Simulation summary

Within GGA-PBEsol, the (1 0 0) facet of Cu2SnTe3 (Imm2, orthorhombic) (d_slab = 6.5 Å) is found to have a surface energy per unit area of 0.40 J m⁻².
The (101) surface of NaFeP (P4/nmm) (9.8 Å film) was studied in GGA-PBEsol, where its surface energy per unit area equals 1.32 J m⁻².
The (11-20) surface of wurtzite MnTe (P63mc) (6.6 Å film) was studied in SevenNet-l3i5 (machine-learned potential) (remark: not the ground state), where its surface energy per unit area equals 0.25 J m⁻².
The (0 0 1) facet of Au2Cu (I4/mmm, tetragonal) (d_slab = 5.5 Å) was studied in r²SCAN, where its surface energy per unit area equals 0.85 J m⁻².
Within r²SCAN, the (1 0 0) facet of Ti2Al5 (C2/m, monoclinic) (d_slab = 11.3 Å) is found to have a surface energy per unit area of 1.95 J m⁻².
Within GGA-PBEsol, the (10-10) surface of TlAlMo2O8 (P-3m1) (4.8 Å film) is found to have a surface energy per unit area of 1.89 J m⁻².
Within r²SCAN+rVV10, the (1 0 0) facet of TiCoGe (Pnma, orthorhombic) (d_slab = 12.3 Å) is found to have a surface energy per unit area of 2.52 J m⁻².
Within GGA-PBEsol, the (0 1 0) facet of TiSi3C4 (Cm, monoclinic) (d_slab = 6.3 Å) is found to have a surface energy per unit area of 2.26 J m⁻².
The (001) surface of NbV2Ga2 (C2/m) (9.7 Å film) was studied in vdW-DF-C09 (remark: doubtful: it includes the strain energy of another functional's geometry), where its surface energy per unit area equals 2.94 J m⁻².
Within r²SCAN+SOC, the (1 1 0) facet of TiRuIrAl (F-43m, cubic) (d_slab = 12.8 Å) is found to have a surface energy per unit area of 2.82 J m⁻².
Within DFT-LDA, the (1 1 1) facet of CaTl3 (Pm-3m, cubic) (d_slab = 16.5 Å) (remark: doubtful: it includes the strain energy of another functional's geometry) is found to have a surface energy per unit area of 0.55 J m⁻².
Within r²SCAN+SOC, the (1 1 0) facet of TiNbCN (I41md, tetragonal) (d_slab = 9.2 Å) (remark: doubtful: it includes the strain energy of another functional's geometry) is found to have a surface energy per unit area of 3.02 J m⁻².
The (101) surface of CaPd2Au4 (I4/mmm) (12.7 Å film) was studied in r²SCAN-L (remark: doubtful: it includes the strain energy of another functional's geometry), where its surface energy per unit area equals 1.01 J m⁻².
The (1 1 0) facet of Ir3Pt (P4/mmm, tetragonal) (d_slab = 9.6 Å) was studied in SG4 (remark: doubtful: it includes the strain energy of another functional's geometry), where its surface energy per unit area equals 3.12 J m⁻².
The (0 0 1) facet of MgIn8 (I4/mmm, tetragonal) (d_slab = 4.9 Å) was studied in BEEF-vdW, where its surface energy per unit area equals 0.43 J m⁻².
The (100) surface of HfPdCu (I4mm) (8.4 Å film) was studied in HSE (remark: doubtful: it includes the strain energy of another functional's geometry), where its surface energy per unit area equals 2.30 J m⁻².
The (1 0 0) facet of V8AlGe2 (C2/m, monoclinic) (d_slab = 10.8 Å) was studied in MACE-MPA-0 (machine-learned potential), where its surface energy per unit area equals 2.02 J m⁻².
The (1 0 1) facet of Y5PdIn4 (P4/mmm, tetragonal) (d_slab = 6.9 Å) was studied in HSE (remark: doubtful: it includes the strain energy of another functional's geometry), where its surface energy per unit area equals 1.13 J m⁻².
Within GGA-PBEsol, the (110) surface of HfPdAgAl (F-43m) (13.6 Å film) is found to have a surface energy per unit area of 1.58 J m⁻².
Within vdW-DF3-opt2, the (100) surface of Hf2PdCu2 (P4/mbm) (13.6 Å film) (remark: doubtful: it includes the strain energy of another functional's geometry) is found to have a surface energy per unit area of 2.08 J m⁻².
The (1 0 0) facet of CeS2 (P4/nmm, tetragonal) (d_slab = 12.0 Å) was studied in r²SCAN, where its surface energy per unit area equals 0.28 J m⁻².
Within MACE-MPA-0 (machine-learned potential), the (1 0 0) facet of VCr8 (I4/mmm, tetragonal) (d_slab = 4.2 Å) is found to have a surface energy per unit area of 3.35 J m⁻².
The (100) surface of ZrBi (P4/nmm) (11.9 Å film) was studied in rMS-RPBEl (remark: doubtful: it includes the strain energy of another functional's geometry), where its surface energy per unit area equals 1.20 J m⁻².
Within DFT-LDA, the (100) surface of Sn5Se5S (C2/m) (6.1 Å film) (remark: doubtful: it includes the strain energy of another functional's geometry) is found to have a surface energy per unit area of 0.78 J m⁻².
The (010) surface of PbSn2Te3 (Immm) (6.3 Å film) was studied in SCAN (remark: doubtful: it includes the strain energy of another functional's geometry), where its surface energy per unit area equals 0.16 J m⁻².
Within GGA-PBEsol, the (11-20) facet of SrHSBr (P63mc, hexagonal) (d_slab = 9.3 Å) is found to have a surface energy per unit area of 0.29 J m⁻².
The (100) surface of LaCu2GaGe (P4/nmm) (4.2 Å film) was studied in PET-MAD-S 1.6 (machine-learned potential), where its surface energy per unit area equals 1.33 J m⁻².
The (0 1 0) facet of PbCdSnTe3 (Imm2, orthorhombic) (d_slab = 12.6 Å) was studied in BEEF-vdW (remark: doubtful: it includes the strain energy of another functional's geometry), where its surface energy per unit area equals 0.20 J m⁻².
The (0 0 1) facet of Pd5AuAl6 (P2/m, monoclinic) (d_slab = 19.5 Å) was studied in r²SCAN, where its surface energy per unit area equals 1.30 J m⁻².
Within GGA-PBEsol, the (1 0 0) facet of SrAgCu (I-4m2, tetragonal) (d_slab = 8.5 Å) is found to have a surface energy per unit area of 0.84 J m⁻².
The (10-10) surface of Y2Rh3Si (P63/mmc) (4.7 Å film) was studied in GGA-PBEsol, where its surface energy per unit area equals 1.84 J m⁻².
Within r²SCAN+rVV10, the (1 0 0) facet of SrCrMn2F8 (Cmmm, orthorhombic) (d_slab = 10.5 Å) (remark: not the ground state; doubtful: it includes the strain energy of another functional's geometry) is found to have a surface energy per unit area of 0.53 J m⁻².